Nb4Ta3TiSi4 (space group C2/m) by r²SCAN (remark: doubtful: the cell and its end members may not have kept one structure) -> energy of mixing from NbTiSi and NbTaSi in the I4/mmm structure -3.676 meV/atom
orthorhombic Nb2TaTiSi2 (space group Immm) by HSE (remark: doubtful: the cell and its end members may not have kept one structure) -> energy of mixing from NbTiSi and NbTaSi in the I4/mmm structure -14.39 meV/atom